DFT results

[DFT (r2SCAN)] CIrLa in No. 131: ε′(633 nm) = -0.85, imaginary permittivity ε″ at 633 nm = 12
[DFT (r2SCAN)] Fe4Rh in No. 166: ε′(633 nm) = -4.7, imaginary permittivity ε″ at 633 nm = 22
[DFT (r2SCAN)] Sn2YZn in No. 129: ε′(633 nm) = 4.7, imaginary permittivity ε″ at 633 nm = 24
[DFT (r2SCAN)] Al6Au3La2 in No. 189: ε′(633 nm) = 6.0, imaginary permittivity ε″ at 633 nm = 16
[DFT (r2SCAN)] WCrMnAl in F-43m: ε′(633 nm) = 22, imaginary permittivity ε″ at 633 nm = 25
[DFT (r2SCAN)] SiZr5 in No. 65: ε′(633 nm) = -2.3, imaginary permittivity ε″ at 633 nm = 25
[DFT (r2SCAN)] Ce2CmO6 in No. 164: ε′(633 nm) = 9.2, imaginary permittivity ε″ at 633 nm = 2.5
[DFT (r2SCAN)] AsAuEu in No. 194: ε′(633 nm) = 15, imaginary permittivity ε″ at 633 nm = 12
[DFT (r2SCAN)] As3GePd4Sr2 in No. 115: ε′(633 nm) = -8.4, imaginary permittivity ε″ at 633 nm = 8.7
[DFT (r2SCAN)] InPd14Sc in No. 123: ε′(633 nm) = -9.9, imaginary permittivity ε″ at 633 nm = 19
[DFT (r2SCAN)] MoPd3Zr4 in No. 123: ε′(633 nm) = -9.2, imaginary permittivity ε″ at 633 nm = 17
[DFT (r2SCAN)] Al16Mg6Ni7 in No. 225: ε′(633 nm) = -5.7, imaginary permittivity ε″ at 633 nm = 28
[DFT (r2SCAN)] GaMnRu2 in No. 123: ε′(633 nm) = 0.24, imaginary permittivity ε″ at 633 nm = 18
[DFT (r2SCAN)] CoGaIrTi in No. 216: ε′(633 nm) = 15, imaginary permittivity ε″ at 633 nm = 14
[DFT (r2SCAN)] Mg2Ni2PtZn5 in No. 127: ε′(633 nm) = -6.3, imaginary permittivity ε″ at 633 nm = 19
[DFT (r2SCAN)] Au6Ca5Sr in No. 65: ε′(633 nm) = -4.4, imaginary permittivity ε″ at 633 nm = 3.9